Computed values

PBEsol run on AgScSr2O4 (space group P4/mmm, No. 123) finished: lowest ω_opt(Γ) (< 0 if imaginary) = 55.29 cm^-1, average electronic part of the relative permittivity = 4.624, long-wavelength index of refraction (isotropic average) = 2.150, birefringence Δn (ne − no) = 0.077